First-principles data

## ordered CuGa₀.₅Al₀.₅Se₂ [#82], Hg-on-Cu substitution (site 2 of 2), 1 out of 8
DFT-PBE results
unit-cell edge length a: 5.730 Å
unit-cell edge length c: 11.31 Å
mean distance between the dopant and its 4 nearest neighbours: 2.696 Å
lattice volume change on a per-atom basis: 3.745 %

## LiOsO₃ [#167], Bi-on-Os substitution, 1 out of 8
DFT-PBE results
unit-cell edge length a: 5.167 Å
unit-cell edge length c: 13.54 Å
mean distance between the dopant and its 6 nearest neighbours: 2.227 Å
lattice volume change on a per-atom basis: 3.126 %

## hexagonal MoTe₂
r2SCAN+rVV10 results
unit-cell edge length a: 3.546 Å
unit-cell edge length c: 14.21 Å
experimental value: a = 3.517 Å (trigonal prismatic coordination)

## AlIn3N4 [P-43m], Ge substituting for Al, 1 in 4
DFT-r2SCAN results
unit-cell edge length a: 4.848 Å
mean distance between the dopant and its 4 nearest neighbours: 1.901 Å
lattice volume change on a per-atom basis: 0.892 %

## Ba₂H₃NO₆ [#189], K-on-Ba substitution, 1 out of 4
DFT-PBEsol results
unit-cell edge length a: 6.871 Å
unit-cell edge length c: 3.759 Å
mean distance between the dopant and its 15 nearest neighbours: 2.915 Å
lattice volume change on a per-atom basis: -0.566 %

## Ga-I, Al at a substitutional site, 1 out of 32
DFT-PBEsol results
remark: doubtful: the k-mesh, or the interpolation on it, may be too coarse
unit-cell edge length a: 4.447 Å
cell length b: 7.661 Å
unit-cell edge length c: 4.561 Å

## ordered Sn₀.₂₅Si₀.₇₅C [#156], Ga-on-Sn substitution, (0001) biaxial strain ε_∥ = -1.5% (ordered-cell indexing), 1 of 4 sublattice sites
DFT-PBEsol results
unit-cell edge length a: 3.147 Å
unit-cell edge length c: 10.54 Å
mean distance between the dopant and its 4 nearest neighbours: 1.989 Å
lattice volume change on a per-atom basis: -0.435 %

## Ag₅HgSn₂ [#6]
DFT-r2SCAN results
unit-cell edge length a: 5.368 Å
cell length b: 4.812 Å
unit-cell edge length c: 6.096 Å